DFT results

We ran r²SCAN+U on NiSeO2 [P1] and found that its rms displacement along one axis at 0 K (Ni) is 0.046 Å, its rms displacement along one axis at 0 K (Se) is 0.042 Å and its rms displacement along one axis at 0 K (O) is 0.062 Å.

We ran r²SCAN+rVV10 on Au2TeS [Cm] and found that its rms displacement along one axis at 0 K (Au) is 0.039 Å, its rms displacement along one axis at 0 K (Te) is 0.038 Å and its rms displacement along one axis at 0 K (S) is 0.051 Å.

We ran r²SCAN on Lu2W3O12 (lutetium tungsten oxide) [Pbcn] and found that its rms displacement along one axis at 0 K (Lu) is 0.033 Å, its rms displacement along one axis at 0 K (W) is 0.034 Å and its rms displacement along one axis at 0 K (O) is 0.072 Å.

We ran r²SCAN+rVV10 on CdCu2GeTeSe3 [Cm] and found that its rms displacement along one axis at 0 K (Cu) is 0.054 Å, its rms displacement along one axis at 0 K (Cd) is 0.047 Å, its rms displacement along one axis at 0 K (Ge) is 0.042 Å, its rms displacement along one axis at 0 K (Te) is 0.040 Å and its rms displacement along one axis at 0 K (Se) is 0.044 Å.

We ran r²SCAN+rVV10 on C4H4Li2O6 [C2221] and found that its rms displacement along one axis at 0 K (Li) is 0.085 Å, its rms displacement along one axis at 0 K (H) is 0.126 Å, its rms displacement along one axis at 0 K (C) is 0.057 Å and its rms displacement along one axis at 0 K (O) is 0.068 Å.

We ran r²SCAN on MgIrF6 (magnesium iridium fluoride) [P312] and found that its rms displacement along one axis at 0 K (Mg) is 0.052 Å, its rms displacement along one axis at 0 K (Ir) is 0.029 Å and its rms displacement along one axis at 0 K (F) is 0.062 Å.

When LaV3O9 [C2221] is calculated with r²SCAN, the rms displacement along one axis at 0 K (La) is 0.036 Å, the rms displacement along one axis at 0 K (V) is 0.045 Å and the rms displacement along one axis at 0 K (O) is 0.073 Å.

When SrTi2O5 [C2] is calculated with r²SCAN, the rms displacement along one axis at 0 K (Sr) is 0.045 Å, the rms displacement along one axis at 0 K (Ti) is 0.039 Å and the rms displacement along one axis at 0 K (O) is 0.059 Å.

We ran r²SCAN on CuPtWO6 [Pc] and found that its rms displacement along one axis at 0 K (Cu) is 0.039 Å, its rms displacement along one axis at 0 K (Pt) is 0.025 Å, its rms displacement along one axis at 0 K (W) is 0.026 Å and its rms displacement along one axis at 0 K (O) is 0.053 Å.

When ZnSnAsP [Cc] is calculated with r²SCAN, the rms displacement along one axis at 0 K (Zn) is 0.047 Å, the rms displacement along one axis at 0 K (Sn) is 0.038 Å, the rms displacement along one axis at 0 K (As) is 0.041 Å and the rms displacement along one axis at 0 K (P) is 0.049 Å.

We ran r²SCAN on Ti3TaC4 (titanium tantalum carbide) [Cmmm] and found that its rms displacement along one axis at 0 K (Ti) is 0.036 Å, its rms displacement along one axis at 0 K (Ta) is 0.025 Å and its rms displacement along one axis at 0 K (C) is 0.049 Å.

When Co(BF4)F [C2/c] is calculated with r²SCAN+U, the rms displacement along one axis at 0 K (Co) is 0.047 Å, the rms displacement along one axis at 0 K (B) is 0.058 Å and the rms displacement along one axis at 0 K (F) is 0.071 Å.

When ε-V4Ag2O11 is calculated with r²SCAN, the rms displacement along one axis at 0 K (Ag) is 0.047 Å, the rms displacement along one axis at 0 K (V) is 0.040 Å and the rms displacement along one axis at 0 K (O) is 0.061 Å.

When C2H8Cl2MnN4O2 [Iba2] is calculated with r²SCAN+rVV10, the rms displacement along one axis at 0 K (Mn) is 0.052 Å, the rms displacement along one axis at 0 K (C) is 0.062 Å, the rms displacement along one axis at 0 K (O) is 0.070 Å, the rms displacement along one axis at 0 K (N) is 0.081 Å, the rms displacement along one axis at 0 K (H) is 0.150 Å and the rms displacement along one axis at 0 K (Cl) is 0.062 Å.

We ran r²SCAN+rVV10 on Cu2CdSnTe2Se2 [Fmm2] and found that its rms displacement along one axis at 0 K (Cu) is 0.055 Å, its rms displacement along one axis at 0 K (Cd) is 0.047 Å, its rms displacement along one axis at 0 K (Sn) is 0.040 Å, its rms displacement along one axis at 0 K (Te) is 0.041 Å and its rms displacement along one axis at 0 K (Se) is 0.045 Å.

We ran r²SCAN on VZnO3F [P21/m] and found that its rms displacement along one axis at 0 K (Zn) is 0.046 Å, its rms displacement along one axis at 0 K (V) is 0.037 Å, its rms displacement along one axis at 0 K (O) is 0.059 Å and its rms displacement along one axis at 0 K (F) is 0.061 Å.